Relaxed structures from a DFT study of Hf on In's site in InAl3P4 (P-43m)

They can include metastable forms and reference structures, such as a clean host or a free molecule. Learned potentials proposed many of the starting structures, and made any amorphous part.

A periodic cell (Al18HfIn5P24, charge +1), relaxed in r2SCAN with forces of up to 0.19 eV/Å left:
48
Lattice="-5.5794 -5.5794 5.5794 -5.5794 5.5794 5.5794 -5.5794 0 -11.1589" pbc="T T T"
P -7.033 1.462 -7.026
Al -8.344 -2.767 -5.605
In -5.574 -0.004 -5.576
Al -8.355 2.781 -5.55
P -9.706 -4.122 -4.13
P -7.032 -1.457 -4.126
P -9.698 1.447 -4.121
Al -11.179 -2.766 -2.772
Al -8.361 -0.006 -2.788
Al -2.809 -0.019 -2.81
Al -11.126 2.782 -2.78
Al -5.578 2.783 -2.787
P -7.033 -4.12 -1.46
P -9.694 -1.461 -1.46
P -4.132 -1.454 -1.461
P -12.602 1.461 -1.46
P -7.036 1.454 -1.458
P -9.696 4.127 -1.453
Al -8.368 -2.797 -0.002
In -11.146 -0.005 -0.006
In -5.588 -0.001 -0.004
Al -8.367 2.784 -0.002
P -1.45 -1.446 1.446
P -7.037 4.131 1.444
P -9.703 -4.122 1.454
P -12.603 -1.453 1.455
P -7.039 -1.458 1.451
P -9.7 1.452 1.451
P -4.134 1.462 1.456
Al -5.558 -2.769 2.763
Al -13.926 -0.019 2.804
Al -8.373 -0.006 2.78
Al -2.805 0.032 2.806
Al -11.158 2.783 2.78
Al -5.613 2.782 2.774
P -7.029 -4.125 4.126
P -9.7 -1.46 4.117
P -4.119 -1.449 4.117
P -7.037 1.444 4.117
Al -8.381 2.779 5.545
Hf -5.58 -5.569 5.58
Al -8.39 -2.768 5.6
In -11.158 -0.004 5.564
In -5.576 0.008 5.576
P -7.038 -1.444 7.035
P -9.703 1.459 7.02
Al -8.352 0.034 8.349
P -9.711 -1.445 9.709

A periodic cell (Al18HfIn5P24, charge -1), relaxed in r2SCAN with forces of up to 0.23 eV/Å left:
48
Lattice="-5.5794 -5.5794 5.5794 -5.5794 5.5794 5.5794 -5.5794 0 -11.1589" pbc="T T T"
P -7.054 1.455 -7.032
Al -8.383 -2.85 -5.594
In -5.596 -0.013 -5.593
Al -8.361 2.807 -5.582
P -9.73 -4.238 -4.192
P -7.058 -1.478 -4.146
P -9.694 1.454 -4.138
Al -11.161 -2.865 -2.842
Al -2.808 -0.052 -2.825
Al -13.931 -0.004 -2.772
Al -8.369 -0.01 -2.803
Al -11.132 2.767 -2.783
P -7.033 -4.133 -1.457
P -9.707 -1.487 -1.494
P -4.148 -1.467 -1.475
P -12.596 1.443 -1.459
P -7.041 1.448 -1.473
P -9.687 4.123 -1.469
P -15.297 -1.375 -1.392
Al -8.376 -2.794 -0.019
In -11.13 -0.019 -0.023
In -5.579 0.004 -0.007
Hf -0.221 -0.006 -0.021
Al -8.365 2.779 -0.012
P -9.714 -4.139 1.432
P -12.585 -1.458 1.448
P -7.044 -1.456 1.429
P -9.701 1.446 1.449
P -7.039 4.114 1.44
P -1.533 -1.495 1.511
P -4.146 1.471 1.472
Al -11.15 -2.797 2.779
Al -5.568 -2.781 2.763
Al -13.919 -0.003 2.772
Al -8.363 -0.014 2.783
Al -2.824 0.03 2.813
Al -11.179 2.776 2.769
Al -5.581 2.849 2.841
P -7.116 -4.076 4.053
P -9.705 -1.457 4.116
P -4.137 -1.476 4.127
P -7.039 1.455 4.12
Al -8.385 2.775 5.548
Al -8.381 -2.776 5.606
In -11.159 -0.014 5.569
In -5.591 -0.005 5.575
P -7.038 -1.468 7.032
P -9.699 1.435 7.041

A periodic cell (Al18HfIn5P24, charge -1, atomic moments summing to 0.8 μB), relaxed in r2SCAN with forces of up to 0.17 eV/Å left:
48
Lattice="-5.5794 -5.5794 5.5794 -5.5794 5.5794 5.5794 -5.5794 0 -11.1589" pbc="T T T"
Hf -5.642 -0.008 -11.09
P -7.021 1.458 -7.042
Al -8.36 -2.79 -5.597
In -11.153 0.002 -5.583
In -5.561 0.008 -5.593
Al -8.366 2.797 -5.599
P -9.693 -4.115 -4.138
P -7.025 -1.44 -4.142
P -9.686 1.454 -4.13
Al -11.156 -2.789 -2.807
Al -5.582 -2.773 -2.801
Al -8.359 0 -2.796
Al -2.782 0.003 -2.8
Al -11.144 2.754 -2.784
P -7.036 -4.109 -1.462
P -4.116 -1.457 -1.464
P -9.701 -1.444 -1.458
P -12.613 1.438 -1.451
P -7.031 1.464 -1.459
P -9.694 4.122 -1.475
P -15.307 -1.418 -1.425
Al -8.363 -2.77 -0.005
In -11.152 -0.004 0.006
In -5.573 0.003 -0.006
Al -8.366 2.798 -0.005
P -9.696 -4.11 1.451
P -12.613 -1.459 1.458
P -7.025 -1.45 1.452
P -9.702 1.467 1.454
P -4.128 1.463 1.453
P -7.04 4.124 1.453
Al -11.151 -2.777 2.788
Al -5.568 -2.807 2.787
Al -13.937 0.002 2.775
Al -8.366 0.002 2.78
Al -2.783 0.035 2.781
Al -5.569 2.804 2.794
P -7.033 -4.124 4.125
P -4.116 -1.45 4.112
P -9.702 -1.442 4.121
P -7.032 1.452 4.111
Al -8.364 -2.79 5.579
In -11.17 -0.002 5.567
Al -8.384 2.751 5.561
P -7.035 -1.446 7.033
P -9.713 1.434 7.031
P -7.077 4.07 7.067
Al -8.383 -0.001 8.378

A periodic cell (Al18HfIn5P24, charge -3), relaxed in r2SCAN with forces of up to 0.15 eV/Å left:
48
Lattice="-5.5794 -5.5794 5.5794 -5.5794 5.5794 5.5794 -5.5794 0 -11.1589" pbc="T T T"
Hf -5.731 -0.014 -10.992
P -7.049 1.486 -7.028
Al -8.356 -2.802 -5.613
In -5.584 0.027 -5.597
Al -8.391 2.865 -5.592
P -9.659 -4.146 -4.144
P -7.034 -1.445 -4.141
P -9.683 1.458 -4.15
Al -11.164 -2.837 -2.843
Al -5.589 -2.781 -2.798
Al -13.945 -0.027 -2.79
Al -8.368 0.008 -2.809
Al -2.787 0.001 -2.805
Al -11.119 2.75 -2.79
P -9.703 -1.463 -1.484
P -4.124 -1.453 -1.46
P -12.601 1.425 -1.459
P -7.041 1.466 -1.452
P -9.699 4.125 -1.462
P -7.033 -4.105 -1.448
P -15.336 -1.33 -1.4
Al -8.367 -2.768 -0.007
In -11.135 -0.012 -0.007
In -5.571 0.02 0.009
Al -8.371 2.788 0.003
P -9.712 -4.102 1.449
P -7.05 4.141 1.441
P -12.599 -1.443 1.469
P -7.03 -1.45 1.455
P -9.706 1.465 1.464
P -4.144 1.491 1.473
Al -11.152 -2.778 2.793
Al -5.551 -2.811 2.775
Al -13.934 -0.002 2.779
Al -8.353 0.013 2.789
Al -2.761 0.063 2.75
Al -5.577 2.868 2.816
P -7.012 -4.158 4.085
P -9.674 -1.462 4.123
P -4.094 -1.453 4.09
P -7.014 1.46 4.112
Al -8.379 2.75 5.539
Al -8.323 -2.839 5.58
In -11.152 -0.006 5.554
In -5.564 -0.03 5.565
P -7.028 -1.468 7.024
P -9.698 1.425 7.023
P -7.121 4.02 7.113

A periodic cell (Al18HfIn5P24, charge -3, atomic moments summing to 0.8 μB), relaxed in r2SCAN with forces of up to 0.17 eV/Å left:
48
Lattice="-5.5794 -5.5794 5.5794 -5.5794 5.5794 5.5794 -5.5794 0 -11.1589" pbc="T T T"
P -7.034 1.453 -7.038
Al -8.375 -2.814 -5.595
In -5.566 0.007 -5.584
Al -8.368 2.803 -5.593
P -9.685 -4.139 -4.125
P -12.598 -1.463 -4.135
P -7.037 -1.442 -4.14
P -9.696 1.467 -4.129
Al -11.153 -2.822 -2.815
Al -5.592 -2.768 -2.797
Al -8.363 0.008 -2.797
Al -2.791 -0.009 -2.793
Al -11.161 2.795 -2.803
P -7.039 -4.11 -1.456
P -4.129 -1.455 -1.463
P -15.261 -1.418 -1.462
P -9.698 -1.448 -1.466
P -12.61 1.445 -1.468
P -7.031 1.467 -1.454
P -9.696 4.123 -1.465
Al -8.365 -2.759 -0.001
In -11.154 -0.007 -0.006
In -5.575 0.001 0.004
Hf -0.024 -0.015 0.017
Al -8.374 2.8 -0.001
P -9.701 -4.107 1.452
P -12.606 -1.453 1.463
P -1.487 -1.464 1.471
P -7.027 -1.45 1.462
P -9.709 1.465 1.455
P -4.13 1.465 1.469
P -7.048 4.124 1.454
Al -11.15 -2.768 2.793
Al -5.569 -2.828 2.803
Al -13.947 -0.007 2.783
Al -8.364 0.007 2.787
Al -2.779 0.025 2.776
Al -5.578 2.817 2.811
P -7.055 -4.137 4.114
P -4.112 -1.468 4.106
P -9.695 -1.443 4.125
P -7.039 1.466 4.128
Al -8.354 -2.808 5.582
In -11.172 -0.005 5.567
In -5.564 -0.003 5.565
Al -8.378 2.786 5.587
P -9.705 1.432 7.032
Al -8.361 0.003 8.363

A periodic cell (Al18HfIn5P24, charge -2, atomic moments summing to 0.5 μB), relaxed in r2SCAN with forces of up to 0.16 eV/Å left:
48
Lattice="-5.5794 -5.5794 5.5794 -5.5794 5.5794 5.5794 -5.5794 0 -11.1589" pbc="T T T"
P -7.048 1.461 -7.033
Al -8.375 -2.83 -5.612
In -5.583 0.003 -5.594
Al -8.382 2.825 -5.606
P -9.686 -4.165 -4.146
P -7.047 -1.459 -4.15
P -9.684 1.457 -4.143
Al -11.171 -2.846 -2.842
Al -5.591 -2.773 -2.808
Al -8.36 -0.002 -2.803
Al -2.802 -0.013 -2.822
Al -11.135 2.746 -2.795
P -7.036 -4.108 -1.461
P -9.707 -1.466 -1.49
P -4.126 -1.459 -1.466
P -12.604 1.427 -1.465
P -7.036 1.467 -1.465
P -9.701 4.12 -1.475
P -15.32 -1.357 -1.411
Al -8.37 -2.76 -0.015
In -11.136 -0.017 -0.012
In -5.58 0.006 -0.006
Al -8.371 2.8 -0.007
Hf -0.145 -0.024 0.106
P -9.71 -4.109 1.437
P -7.028 -1.454 1.447
P -7.046 4.131 1.444
P -12.601 -1.454 1.454
P -1.544 -1.526 1.523
P -9.704 1.462 1.452
P -4.145 1.478 1.46
Al -11.148 -2.768 2.784
Al -5.566 -2.821 2.787
Al -13.922 -0.006 2.781
Al -8.364 -0.005 2.775
Al -2.8 0.058 2.778
Al -5.57 2.844 2.814
P -7.047 -4.147 4.091
P -9.685 -1.455 4.123
P -4.125 -1.463 4.11
P -7.034 1.462 4.105
Al -8.339 -2.822 5.583
In -11.165 -0.013 5.553
In -5.579 0.005 5.566
Al -8.387 2.746 5.554
P -7.028 -1.463 7.017
P -9.712 1.425 7.029
Al -8.37 -0.009 8.367

A periodic cell (Al18HfIn5P24, charge -2, atomic moments summing to 1 μB), relaxed in r2SCAN with forces of up to 0.16 eV/Å left:
48
Lattice="-5.5794 -5.5794 5.5794 -5.5794 5.5794 5.5794 -5.5794 0 -11.1589" pbc="T T T"
P -7.036 1.437 -7.045
Al -8.374 -2.804 -5.596
In -5.572 -0.003 -5.594
Al -8.371 2.784 -5.596
P -9.702 -4.137 -4.139
P -7.039 -1.45 -4.141
P -9.709 1.451 -4.135
Al -11.161 -2.812 -2.807
Al -5.6 -2.794 -2.8
Al -8.377 -0.001 -2.806
Al -2.789 -0.016 -2.785
Al -11.167 2.792 -2.806
Al -5.585 2.785 -2.795
P -7.057 -4.125 -1.465
P -9.708 -1.456 -1.466
P -4.135 -1.472 -1.47
P -12.621 1.439 -1.474
P -7.043 1.451 -1.46
P -9.701 4.11 -1.469
Al -8.378 -2.787 -0.005
In -11.173 -0.013 -0.014
In -5.581 -0.009 -0.008
Hf -0.025 -0.012 -0.013
Al -8.381 2.777 -0.005
P -7.045 -1.452 1.449
P -9.722 1.451 1.448
P -9.707 -4.125 1.452
P -12.62 -1.467 1.453
P -1.483 -1.472 1.451
P -4.136 1.443 1.455
P -7.056 4.11 1.451
Al -5.59 -2.814 2.784
Al -13.97 -0.011 2.765
Al -8.378 0.003 2.787
Al -2.787 -0.009 2.774
Al -5.59 2.791 2.794
P -7.067 -4.12 4.112
P -4.126 -1.471 4.102
P -9.721 -1.448 4.117
P -7.049 1.45 4.122
P -4.123 4.118 4.115
Al -8.387 -2.794 5.576
In -11.188 -0.006 5.57
In -5.583 -0.025 5.566
Al -8.39 2.775 5.583
P -7.042 -1.466 7.031
P -9.724 1.426 7.031
Al -8.386 -0.016 8.37

A periodic cell (Al18HfIn5P24, atomic moments summing to 0.5 μB), relaxed in r2SCAN with forces of up to 0.19 eV/Å left:
48
Lattice="-5.5794 -5.5794 5.5794 -5.5794 5.5794 5.5794 -5.5794 0 -11.1589" pbc="T T T"
Al -8.362 0.012 -8.374
P -7.012 1.447 -7.041
P -9.708 4.105 -7.018
Al -8.341 -2.758 -5.593
In -5.552 0.002 -5.587
Al -8.351 2.766 -5.58
P -9.697 -4.097 -4.148
P -7.013 -1.437 -4.129
P -9.694 1.443 -4.123
Al -11.158 -2.771 -2.786
Al -8.36 -0.001 -2.79
Al -2.784 -0.002 -2.784
Al -11.148 2.775 -2.789
Al -5.58 2.79 -2.79
P -7.043 -4.118 -1.469
P -4.118 -1.463 -1.459
P -9.696 -1.448 -1.453
P -12.613 1.456 -1.455
P -7.031 1.455 -1.454
P -9.692 4.119 -1.468
Al -8.367 -2.788 -0.004
In -11.162 -0.003 -0.002
In -5.571 -0.002 -0.007
Al -8.366 2.789 -0.002
P -7.037 -1.446 1.445
P -9.706 1.456 1.448
P -9.693 -4.118 1.46
P -12.614 -1.461 1.453
P -4.123 1.458 1.45
P -7.04 4.124 1.458
Al -5.579 -2.774 2.779
Al -13.95 -0.003 2.775
Al -8.373 0 2.782
Al -11.156 2.791 2.781
Al -5.587 2.78 2.783
P -7.039 -4.098 4.142
P -9.719 -1.439 4.117
P -4.115 -1.445 4.111
P -7.039 1.443 4.118
Hf -5.583 -5.575 5.582
Al -8.394 -2.756 5.585
In -11.179 0.002 5.574
In -5.577 0 5.576
Al -8.384 2.761 5.574
P -7.043 -1.44 7.042
P -9.725 1.445 7.037
P -7.036 4.102 7.021
Al -8.378 0.011 8.373

A periodic cell (Al36HfIn11P48, charge +1), relaxed in r2SCAN:
96
Lattice="5.5794 11.1589 5.5794 5.5794 5.5794 -11.1589 -5.5794 11.1589 -5.5794" pbc="T T T"
Al 0.028 13.939 -13.929
P 1.455 15.291 -12.601
P 4.115 23.771 -12.621
In 0.002 11.175 -11.154
Al 2.788 19.527 -11.154
Al 2.777 8.39 -11.13
Al 2.795 13.952 -11.149
In -0.001 16.751 -11.147
P 4.127 9.72 -9.705
P 1.46 12.624 -9.696
P -1.455 15.287 -9.704
P 4.125 15.292 -9.701
P 1.459 18.2 -9.696
P 4.127 20.865 -9.705
Al 2.77 5.61 -8.351
Al -0.008 8.382 -8.36
Al 5.555 8.391 -8.354
Al -2.773 11.19 -8.387
Al 2.787 11.165 -8.363
Al 0.007 13.962 -8.37
Al 5.574 13.951 -8.373
Al 2.786 16.738 -8.365
Al 5.576 19.527 -8.367
Al 2.791 22.315 -8.372
P 4.119 7.046 -7.03
P 1.455 9.708 -7.034
P 7.035 9.7 -7.035
P -1.452 12.626 -7.039
P 4.118 12.626 -7.038
P 1.454 15.29 -7.026
P 7.023 15.292 -7.032
P 4.112 18.206 -7.038
P 9.722 18.183 -7.015
P 1.453 20.87 -7.034
P 7.035 20.858 -7.03
P 4.121 23.782 -7.046
Al 2.797 2.803 -5.586
In 0.004 5.595 -5.576
Al -2.772 8.36 -5.55
Al 2.788 8.382 -5.571
Hf -5.577 11.154 -5.576
In 0.011 11.172 -5.58
In 5.577 11.17 -5.585
Al 8.352 13.94 -5.604
Al -2.775 13.97 -5.602
Al 2.789 13.953 -5.576
In -0.006 16.75 -5.582
In 5.565 16.753 -5.58
Al 2.78 19.534 -5.579
P 1.461 7.044 -4.119
P -1.443 9.712 -4.124
P 4.132 9.71 -4.125
P -4.14 12.607 -4.138
P 1.461 12.621 -4.119
P 7.044 12.623 -4.124
P -1.456 15.28 -4.124
P 4.124 15.291 -4.126
P 9.715 15.301 -4.132
P 1.454 18.203 -4.113
P 7.025 18.205 -4.119
P 4.115 20.87 -4.125
Al 0.027 2.81 -2.801
Al -2.782 5.572 -2.781
Al 2.795 5.586 -2.792
Al 0.008 8.373 -2.783
Al 5.581 8.374 -2.789
Al -2.773 11.139 -2.773
Al 2.793 11.159 -2.792
Al 0.003 13.948 -2.79
Al 5.577 13.955 -2.797
Al 2.785 16.735 -2.787
Al -0.027 19.519 -2.806
P 1.454 4.14 -1.452
P -1.463 7.047 -1.461
P 4.12 7.046 -1.46
P 1.457 9.712 -1.454
P -1.463 12.623 -1.462
P 4.12 12.626 -1.465
P 1.452 15.285 -1.452
P 7.033 15.29 -1.463
P 4.111 18.203 -1.457
P 1.445 20.879 -1.443
In -0.001 5.603 -0.001
Al 2.785 8.371 -0.004
In -0.001 11.162 0
In 5.578 11.173 -0.013
Al 2.79 13.948 -0.002
In -0.001 16.74 0
P 4.125 9.713 1.443
P 7.039 12.626 1.447
P 1.46 7.043 1.461
P 1.462 12.62 1.464
P 4.128 15.278 1.456
P 1.462 18.19 1.463
Al 2.782 5.572 2.783
Al 2.776 11.139 2.777

A periodic cell (Al36HfIn11P48, atomic moments summing to 0.5 μB), relaxed in r2SCAN:
96
Lattice="5.5794 11.1589 5.5794 5.5794 5.5794 -11.1589 -5.5794 11.1589 -5.5794" pbc="T T T"
P 1.45 15.283 -12.613
In 0.002 11.175 -11.166
Al 2.788 13.95 -11.159
In -0.004 16.746 -11.162
Al 2.79 19.523 -11.156
Al 2.769 8.373 -11.141
P 4.126 9.707 -9.709
P 1.461 12.62 -9.701
P -1.453 15.285 -9.707
P 4.126 15.283 -9.706
P 1.458 18.193 -9.7
P 7.032 18.193 -9.699
P 4.123 20.863 -9.704
Al 0.003 8.37 -8.369
Al 5.561 8.37 -8.359
Al 2.787 11.154 -8.372
Al 5.577 13.947 -8.367
Al 0.005 13.955 -8.373
Al 2.791 16.733 -8.369
Al 8.352 16.72 -8.38
Al 0.002 19.529 -8.369
Al 5.577 19.526 -8.367
Al 2.79 22.318 -8.367
Al 8.37 22.31 -8.365
Al 5.582 25.111 -8.386
P -1.454 12.618 -7.054
P 4.107 7.034 -7.041
P 1.455 9.705 -7.034
P 7.032 9.697 -7.034
P 4.114 12.617 -7.042
P 1.454 15.288 -7.028
P 7.028 15.278 -7.027
P 4.118 18.196 -7.038
P 9.685 18.201 -7.046
P 1.455 20.863 -7.032
P 7.034 20.861 -7.034
P 4.12 23.79 -7.047
Al 2.79 2.79 -5.578
In -0.002 5.582 -5.576
Al 2.786 8.369 -5.578
In 0.001 11.167 -5.585
In 5.577 11.167 -5.582
Al 2.79 13.95 -5.578
Al 8.377 13.942 -5.576
Al -2.767 13.956 -5.595
In 5.578 16.745 -5.576
In 0.005 16.756 -5.574
Al 2.792 19.53 -5.578
P 9.729 15.314 -4.162
P 1.461 7.034 -4.12
P -1.446 9.701 -4.13
P 4.128 9.703 -4.129
P -4.102 12.624 -4.11
P 1.461 12.614 -4.122
P 7.036 12.619 -4.119
P -1.445 15.283 -4.126
P 4.123 15.284 -4.124
P 1.463 18.209 -4.107
P 7.034 18.191 -4.109
P 4.138 20.864 -4.137
Al 0.018 2.789 -2.801
Al 2.791 5.574 -2.791
Al 0.006 8.368 -2.792
Al -2.77 11.141 -2.776
Al 2.79 11.151 -2.79
Al 0.009 13.947 -2.788
Al 5.573 13.946 -2.787
Al -2.79 16.729 -2.792
Al 2.795 16.739 -2.784
Al 8.361 16.718 -2.785
Al -0.001 19.534 -2.769
Al 2.798 22.301 -2.797
P 1.454 4.125 -1.453
P -1.461 7.043 -1.463
P 4.121 7.039 -1.462
P 1.456 9.702 -1.452
P -1.453 12.618 -1.458
P 4.116 12.613 -1.458
P 1.46 15.284 -1.451
P -1.461 18.189 -1.46
P 4.123 18.203 -1.457
P 7.022 15.277 -1.446
P 1.435 20.893 -1.415
Hf 0.003 0.075 0.001
In 0 5.592 -0.003
Al 2.793 8.368 0.002
In 0.001 11.161 0
In 5.582 11.165 0.001
Al 2.79 13.942 0.005
In 0.001 16.74 0.002
Al 2.784 19.522 0.002
P 1.46 7.038 1.461
P 4.131 9.703 1.455
P 7.048 12.61 1.459
P 4.124 15.277 1.461
P 1.461 18.189 1.461

A periodic cell (Al18HfIn5P24, charge +1), relaxed in HSE06:
48
Lattice="-5.5794 -5.5794 5.5794 -5.5794 5.5794 5.5794 -5.5794 0 -11.1589" pbc="T T T"
P -7.037 1.46 -7.026
Al -8.348 -2.772 -5.606
In -5.577 0 -5.572
Al -8.357 2.785 -5.552
P -9.713 -4.127 -4.136
P -7.036 -1.46 -4.126
P -9.7 1.447 -4.128
Al -11.181 -2.772 -2.774
Al -8.365 -0.004 -2.79
Al -2.802 -0.019 -2.807
Al -11.124 2.784 -2.782
Al -5.579 2.781 -2.788
P -7.037 -4.124 -1.465
P -9.696 -1.463 -1.462
P -4.132 -1.454 -1.462
P -7.034 1.45 -1.457
P -12.602 1.462 -1.465
P -9.7 4.131 -1.449
Al -8.367 -2.799 -0.003
In -11.144 0 -0.009
In -5.587 -0.004 -0.001
Al -8.368 2.781 -0.003
P -7.036 4.13 1.441
P -9.698 -4.122 1.458
P -12.6 -1.45 1.452
P -7.038 -1.462 1.455
P -9.699 1.451 1.454
P -4.135 1.463 1.457
Al -5.556 -2.771 2.769
Al -13.932 -0.02 2.798
Al -8.37 -0.005 2.784
Al -2.8 0.03 2.797
Al -11.159 2.782 2.78
Al -5.609 2.787 2.775
P -7.023 -4.128 4.131
P -9.699 -1.463 4.118
P -4.116 -1.445 4.116
P -7.035 1.45 4.118
P -4.142 4.143 4.142
Al -8.38 2.783 5.547
Hf -5.582 -5.564 5.583
Al -8.386 -2.77 5.601
In -11.156 -0.002 5.564
In -5.578 0.005 5.574
P -7.037 -1.443 7.037
P -9.701 1.46 7.022
P -7.019 4.136 7.017
Al -8.357 0.029 8.354

A periodic cell (Al18HfIn5P24, charge -1, net moment 2 μB), relaxed in HSE06:
48
Lattice="-5.5794 -5.5794 5.5794 -5.5794 5.5794 5.5794 -5.5794 0 -11.1589" pbc="T T T"
Hf -5.628 0.007 -11.101
P -9.686 -1.433 -7.049
P -7.025 1.455 -7.039
Al -8.37 -2.796 -5.598
In -5.564 0.009 -5.585
Al -8.373 2.79 -5.599
P -9.688 -4.115 -4.132
P -7.033 -1.445 -4.141
P -9.69 1.445 -4.131
Al -11.164 -2.802 -2.817
Al -5.582 -2.772 -2.8
Al -8.359 0.001 -2.792
Al -2.787 0.003 -2.793
Al -11.146 2.758 -2.789
P -7.047 -4.104 -1.468
P -9.71 -1.45 -1.468
P -4.119 -1.461 -1.455
P -7.024 1.466 -1.462
P -9.699 4.122 -1.464
P -12.607 1.443 -1.45
Al -8.366 -2.759 -0.006
In -11.147 -0.002 0.004
In -5.572 0.005 -0.006
Al -8.362 2.8 -0.004
P -12.61 -1.46 1.449
P -4.123 1.464 1.448
P -9.692 -4.107 1.451
P -7.017 -1.451 1.454
P -9.7 1.469 1.454
P -7.036 4.13 1.455
Al -11.148 -2.77 2.788
Al -5.564 -2.802 2.803
Al -13.942 -0.002 2.775
Al -8.366 -0.001 2.777
Al -2.764 0.033 2.76
Al -5.572 2.793 2.793
P -7.032 -4.125 4.118
P -9.695 -1.446 4.128
P -7.038 1.448 4.113
P -4.154 4.146 4.152
Al -8.349 -2.798 5.579
In -11.175 0.003 5.56
In -5.58 -0.004 5.576
Al -8.383 2.749 5.574
P -7.048 -1.438 7.044
P -9.723 1.432 7.036
P -7.055 4.075 7.046
Al -8.395 0.009 8.395

A periodic cell (Al18HfIn5P24, net moment 1 μB), relaxed in HSE06 with forces of up to 0.13 eV/Å left:
48
Lattice="-5.5794 -5.5794 5.5794 -5.5794 5.5794 5.5794 -5.5794 0 -11.1589" pbc="T T T"
P -7.012 1.445 -7.043
P -9.706 4.098 -7.026
Al -8.344 -2.762 -5.591
In -5.553 0.002 -5.586
Al -8.351 2.766 -5.583
P -9.697 -4.096 -4.144
P -7.017 -1.437 -4.13
P -9.695 1.444 -4.126
Al -11.158 -2.772 -2.788
Al -5.579 -2.787 -2.798
Al -8.361 0.002 -2.79
Al -2.786 -0.001 -2.784
Al -11.149 2.776 -2.788
P -7.044 -4.118 -1.469
P -4.121 -1.463 -1.46
P -9.699 -1.446 -1.454
P -12.611 1.453 -1.455
P -7.03 1.459 -1.458
P -9.692 4.123 -1.467
Al -8.367 -2.786 -0.005
In -11.158 0 0
In -5.573 -0.001 -0.012
Al -8.367 2.79 -0.004
P -12.612 -1.461 1.45
P -7.035 -1.445 1.443
P -9.704 1.459 1.45
P -4.125 1.454 1.447
P -9.691 -4.118 1.459
P -7.041 4.124 1.457
Al -11.157 -2.788 2.787
Al -5.578 -2.771 2.779
Al -13.949 -0.001 2.773
Al -8.373 0.001 2.781
Al -2.778 0.008 2.777
Al -5.588 2.776 2.78
P -7.042 -4.095 4.134
P -9.718 -1.439 4.12
P -4.113 -1.441 4.111
P -7.042 1.445 4.119
Hf -5.579 -5.572 5.574
Al -8.391 -2.761 5.584
In -11.18 0.003 5.574
In -5.577 0.001 5.574
Al -8.384 2.767 5.578
P -7.042 -1.439 7.039
P -9.724 1.444 7.037
P -7.029 4.1 7.019
Al -8.378 0.008 8.373

A periodic cell (Al18HfIn5P24, charge -3), relaxed in HSE06:
48
Lattice="-5.5794 -5.5794 5.5794 -5.5794 5.5794 5.5794 -5.5794 0 -11.1589" pbc="T T T"
Hf -5.734 -0.015 -10.998
P -9.659 -1.437 -7.077
P -7.059 1.493 -7.021
Al -8.366 -2.804 -5.619
In -5.588 0.028 -5.594
Al -8.411 2.872 -5.592
P -9.683 1.447 -4.152
P -9.663 -4.149 -4.15
P -7.041 -1.449 -4.143
Al -11.172 -2.847 -2.848
Al -5.597 -2.785 -2.797
Al -13.946 -0.018 -2.779
Al -8.372 0.003 -2.802
Al -2.776 -0.005 -2.796
Al -11.107 2.761 -2.797
P -7.05 -4.109 -1.451
P -9.713 -1.472 -1.485
P -4.133 -1.453 -1.464
P -12.591 1.437 -1.464
P -7.032 1.466 -1.458
P -9.696 4.127 -1.45
Al -8.369 -2.764 -0.001
In -11.137 -0.011 -0.008
In -5.567 0.022 0.01
Al -8.365 2.784 0.005
P -7.04 4.137 1.441
P -9.707 -4.11 1.453
P -12.599 -1.451 1.46
P -7.02 -1.451 1.459
P -9.707 1.464 1.465
P -4.147 1.502 1.474
Al -2.749 0.073 2.734
Al -11.145 -2.774 2.791
Al -5.537 -2.807 2.784
Al -13.945 -0.01 2.767
Al -8.356 0.006 2.791
Al -5.582 2.87 2.835
P -7 -4.158 4.078
P -9.674 -1.465 4.136
P -7.02 1.449 4.115
Al -8.377 2.758 5.536
Al -8.311 -2.85 5.581
In -11.155 0.003 5.555
In -5.564 -0.042 5.563
P -7.036 -1.468 7.03
P -9.692 1.428 7.023
P -7.116 4.021 7.109
P -9.762 -1.318 9.756

A periodic cell (Al18HfIn5P24, charge -2, net moment 3 μB), relaxed in HSE06:
48
Lattice="-5.5794 -5.5794 5.5794 -5.5794 5.5794 5.5794 -5.5794 0 -11.1589" pbc="T T T"
P -7.041 1.435 -7.047
Al -8.385 -2.811 -5.596
In -5.574 0.001 -5.592
Al -8.377 2.785 -5.598
P -9.707 -4.133 -4.134
P -7.046 -1.451 -4.146
P -9.711 1.444 -4.141
Al -11.171 -2.812 -2.813
Al -5.607 -2.793 -2.802
Al -8.381 -0.001 -2.805
Al -2.782 -0.017 -2.774
Al -11.165 2.791 -2.811
P -7.066 -4.126 -1.469
P -9.715 -1.459 -1.468
P -4.141 -1.475 -1.47
P -12.615 1.443 -1.468
P -7.039 1.454 -1.467
P -9.704 4.111 -1.465
Al -8.377 -2.781 -0.003
In -11.171 -0.012 -0.011
In -5.579 -0.006 -0.011
Al -8.38 2.776 -0.007
P -7.033 -1.455 1.449
P -7.055 4.112 1.449
P -9.699 -4.129 1.454
P -12.619 -1.47 1.451
P -4.143 1.45 1.455
P -9.72 1.452 1.451
Al -11.156 -2.792 2.782
Al -5.581 -2.816 2.794
Al -13.978 -0.015 2.757
Al -8.374 -0.002 2.785
Al -2.782 -0.008 2.756
Al -5.597 2.792 2.8
P -7.055 -4.126 4.113
P -4.118 -1.46 4.101
P -9.716 -1.449 4.125
P -7.053 1.444 4.127
P -4.129 4.111 4.117
Al -8.377 -2.806 5.575
In -11.189 -0.001 5.569
In -5.587 -0.033 5.568
Al -8.383 2.786 5.585
Hf -5.595 5.569 5.567
P -7.058 -1.46 7.037
P -9.719 1.429 7.027
P -7.047 4.11 7.025
Al -8.396 -0.009 8.385
